DFT results

hexagonal Gd2O3; optB88-vdW+U; magnetic moment 2.8 μB/atom
As4Mo2TaW (space group Pmm2, No. 25), same cell size and shape as TaWMo2P4; HSE06; calculated band-gap energy 0.0 eV
BY2 (space group R-3m, No. 166); r²SCAN; mean atomic volume 27 Å3/atom
isoferroplatinum (FePt3), -0.8% (001) biaxial strain; r²SCAN (remark: not the ground state); magnetic moment 1.2 μB/atom [measured: unstrained FePt3 (disordered, Fm-3m): saturation moment per atom = 1 μB (disordered by plastic deformation, 24.9 at.% Fe)]